Computed values

PBEsol on HSE06 geometries predicts that B on C's site next to B on C's site in 4H-SiC in P63mc (4H polytype, charge -1, spin 1/2, on the quasi-cubic site of C and the quasi-cubic site of C, about Cs symmetry, nucleus: Si with 4 C at 1.88 to 1.89 Å, 4.78 Å from the atom with the most spin, mean of 2 alike) (remark: the isotropic part lacks core polarization) has an A_iso(²⁹Si) of -5.75 MHz and a ²⁹Si anisotropic HFCC A_aniso (A∥ = A_iso + 2A_aniso) of -1.56 MHz.